PET-OMat-S (machine-learned potential) predicts that triclinic Rh$_2$FeCuF$_{12}$ (P-1, #2) has a bulk modulus of 36 GPa. DFT (PBEsol) gives SrCaCu2O4 (P4/mmm) (-1% biaxial strain in the (110) plane) a lattice constant a of 3.848 Å, a lattice constant c of 6.520 Å, a density of 5.484 g/cm³, a mean distance to the nearest neighbour of 2.074 Å, a shortest distance from Sr to its first shell of neighbours of 2.580 Å and a longest distance from Sr to its first shell of neighbours of 2.580 Å.